Calculated properties

| compound | case | functional | remark | initial-state chemical shift of the Zn 1s binding energy from its mean in the defect-free film [eV] | initial-state ΔBE(Zn 1s) vs. the same atom without the defect [eV] |
|---|---|---|---|---|---|
| amorphous mixed oxide of indium, gallium and zinc in the atomic proportions 3:1:1 | Zn atom (bonded to 5 O; 3.86 Å from the defect) at an O vacancy (charge 0; the missing O was bonded to 3 In and 1 Ga; nearest metals In at 1.7 Å, Ga at 1.7 Å, In at 2.6 Å, In at 2.8 Å and In at 3.5 Å) | DFT (r2SCAN) | not checked against measurements; a learned potential made the glass; with the core hole its sign may differ | 0.08 | -0.06 |
| amorphous In-Zn oxide (In:Zn = 1:3) | Zn atom (bonded to 4 O; 3.64 Å from the defect) at an O vacancy holding one H (charge -1; as H on metal; the missing O was bonded to 4 Zn; nearest metals Zn at 1.3 Å, Zn at 1.7 Å, Zn at 1.7 Å, Zn at 2.8 Å and In at 3.3 Å) | DFT (r2SCAN) | not checked against measurements; a learned potential made the glass; it may ionize in a larger cell; metals trap two of the electrons, and in HSE06 such forms are almost never as stable as charge +1; includes a lasting rearrangement of the glass; without the cell's charged background, about 0.2 eV higher per unit of positive charge; with the core hole its sign may differ | 0.18 | -0.13 |
| amorphous InGaZnO4 | Zn atom (bonded to 3 O; to 4 O without the defect; 1.66 Å from the defect) at an O vacancy (charge 0; the missing O was bonded to 1 Ga and 3 Zn; nearest metals Zn at 1.7 Å, Zn at 1.8 Å, Ga at 1.8 Å, Zn at 2.6 Å and In at 3.4 Å) | DFT (r2SCAN) | not checked against measurements; a learned potential made the glass; with the core hole its sign may differ | 0.87 | 0.72 |
| amorphous mixed oxide of indium, gallium and zinc in the atomic proportions 5:1:6 | Zn atom (bonded to 4 O; 2.53 Å from the defect) at interstitial H (charge -1; as a hydroxyl; nearest metals Zn at 2.4 Å, Zn at 2.5 Å, In at 2.7 Å, Zn at 2.9 Å and Zn at 3.3 Å) | DFT (r2SCAN) | not checked against measurements; a learned potential made the glass; it may ionize in a larger cell; metals trap two of the electrons, and in HSE06 such forms are almost never as stable as charge +1; without the cell's charged background, about 0.2 eV higher per unit of positive charge; with the core hole its sign may differ | 0.47 | 0.10 |